Calculated properties

Task: estimate the r2SCAN+rVV10 result for the etch step FNO(g) → F (held as an anion, near the surface but with no covalent bond to it) + NO (near the surface, with no covalent bond to it), with none of the surface's bonds parted, where the NO is held as a cation (the first reaction of FNO near the Si-Si back bond of (*Si)2(*SiCl)SiCl) on Si(100)-(2×1), with one Cl on each dimer atom (1.18 nm² cell) (remark: the saddle may be that of another motion).
Answer: F-N distance at the transition state (a bond that the reaction breaks) 1.71 Å